According to r2SCAN, ZnCdVN<sub>3</sub> (Cm, no. 8) has a mean distance from the V site to its 4 nearest neighbours of 1.826 Å.

At the r2SCAN level, TaVSi3C5 (Cm) shows a mean distance from the V site to its 4 nearest neighbours of 1.978 Å.